crystal	case	method	remark	result
a-InGaZnO (In:Ga:Zn = 2:3:1)	O atom (bonded to 1 In, 1 Ga and 2 Zn at 1.88 to 2.28 Å), melt-quench model no. 1, without defects	r2SCAN with semicore states	such values missed their lab check; a learned potential made the glass	quadrupole coupling C_Q of ¹⁷O 4.28 MHz
amorphous InGaZnO₄	O atom (bonded to 2 In and 1 Ga; 2.71 Å from the defect) at an O vacancy holding one H (charge +1; as H on metal; the missing O was bonded to 3 In and 1 Zn; nearest metals In at 2.1 Å, In at 2.3 Å, In at 2.4 Å, Zn at 2.4 Å and Zn at 3.0 Å)	LAK on r2SCAN geometries	such values missed their lab check; a learned potential made the glass	quadrupole coupling C_Q of ¹⁷O 2.72 MHz
a-InGaZnO (In:Ga:Zn = 1:2:1)	O atom (bonded to 1 In and 2 Ga; 3.86 Å from the defect) at interstitial H (charge +1; as a hydroxyl; nearest metals In at 2.7 Å, Ga at 2.9 Å, In at 2.9 Å, Ga at 3.2 Å and Ga at 3.3 Å)	LAK on r2SCAN geometries	such values missed their lab check; a learned potential made the glass; includes a lasting rearrangement of the glass	quadrupole coupling C_Q of ¹⁷O 4.59 MHz
amorphous In-Ga-Zn oxide (In:Ga:Zn = 1:4:1)	O atom (bonded to 2 Ga and 1 Zn; 3.92 Å from the defect) at interstitial H (charge -1; as a hydroxyl; nearest metals Ga at 2.4 Å, Ga at 2.4 Å, Ga at 2.4 Å, Ga at 2.5 Å and Ga at 2.8 Å)	LAK on r2SCAN geometries	such values missed their lab check; a learned potential made the glass; it may ionize in a larger cell; metals trap two of the electrons, and in HSE06 such forms are almost never as stable as charge +1	quadrupole coupling C_Q of ¹⁷O 4.37 MHz
amorphous In-Ga-Zn oxide (In:Ga:Zn = 3:1:1)	O atom (bonded to 3 In and 1 Zn; 3.51 Å from the defect) at interstitial H (charge +1; as a hydroxyl; nearest metals In at 2.4 Å, In at 2.5 Å, In at 2.6 Å, Ga at 3.1 Å and In at 3.1 Å)	LAK on r2SCAN geometries	such values missed their lab check; a learned potential made the glass	quadrupole coupling C_Q of ¹⁷O 3.34 MHz
a-InGaZnO (In:Ga:Zn = 5:1:3)	O atom (bonded to 1 In and 3 Zn; 3.59 Å from the defect) at interstitial H (charge -1; as a hydroxyl; nearest metals Ga at 2.4 Å, Ga at 2.5 Å, In at 2.6 Å, Zn at 3.0 Å and In at 3.1 Å)	r²SCAN	such values missed their lab check; a learned potential made the glass; it may ionize in a larger cell; metals trap two of the electrons, and in HSE06 such forms are almost never as stable as charge +1; includes a lasting rearrangement of the glass	quadrupole coupling C_Q of ¹⁷O 2.36 MHz; field-gradient asymmetry η 0.11
amorphous Ga-Zn oxide (Ga:Zn = 1:1)	O atom (bonded to 2 Ga and 1 Zn; 1.76 Å from the defect) at interstitial H (charge -1; as a hydroxyl; nearest metals Ga at 2.4 Å, Ga at 2.5 Å, Zn at 2.5 Å, Ga at 2.7 Å and Ga at 2.9 Å)	r²SCAN	such values missed their lab check; a learned potential made the glass; metals trap two of the electrons, and in HSE06 such forms are almost never as stable as charge +1; includes a lasting rearrangement of the glass	quadrupole coupling C_Q of ¹⁷O -3.68 MHz; field-gradient asymmetry η 0.86
amorphous In-Ga-Zn oxide (In:Ga:Zn = 1:3:2)	O atom (bonded to 3 Ga and 1 Zn; 2.79 Å from the defect) at an O vacancy holding two H (charge 0; as two H on metals; the missing O was bonded to 1 Ga and 3 Zn; nearest metals Ga at 1.8 Å, Zn at 2.0 Å, Zn at 2.2 Å, Zn at 2.2 Å and Ga at 3.0 Å)	LAK on r2SCAN geometries	such values missed their lab check; a learned potential made the glass	quadrupole coupling C_Q of ¹⁷O -2.13 MHz
a-InGaZnO (In:Ga:Zn = 1:1:4)	O atom (bonded to 1 In and 3 Zn at 2.00 to 2.15 Å), melt-quench model no. 2, without defects	HSE06 on r2SCAN geometries	such values missed their lab check; a learned potential made the glass; the sign means little, as η is near 1	quadrupole coupling C_Q of ¹⁷O 2.34 MHz
a-InGaZnO (In:Ga:Zn = 2:1:1)	O atom (bonded to 3 In and 1 Ga at 1.95 to 2.44 Å), melt-quench model no. 4, without defects	LAK on r2SCAN geometries	such values missed their lab check; a learned potential made the glass	quadrupole coupling C_Q of ¹⁷O 2.84 MHz
amorphous Ga₂O₃	O atom (bonded to 3 Ga at 1.81 to 1.88 Å), melt-quench model no. 1, without defects	r²SCAN	such values missed their lab check; a learned potential made the glass	quadrupole coupling C_Q of ¹⁷O 5.07 MHz; field-gradient asymmetry η 0.46
a-InGaZnO (In:Ga:Zn = 5:1:6)	O atom (bonded to 1 In and 3 Zn; 2.90 Å from the defect) at an O vacancy holding one H (charge -1; as H on metal; the missing O was bonded to 1 In and 3 Zn; nearest metals Zn at 1.6 Å, Zn at 1.8 Å, In at 2.0 Å, Zn at 2.2 Å and Zn at 3.1 Å)	HSE06 on r2SCAN geometries	such values missed their lab check; a learned potential made the glass; it may ionize in a larger cell; metals trap two of the electrons, and in HSE06 such forms are almost never as stable as charge +1	quadrupole coupling C_Q of ¹⁷O -2.90 MHz